formula  symmetry  system  functional  computed bandgap [eV]
tetragonal AuPt$_5$  P4/mmm  under biaxial strain of +2.4% in the (001) plane  PBEsol  0.00
rhombohedral AgSr$_2$O$_2$Br  R-3m  -  r2SCAN+D4  3.25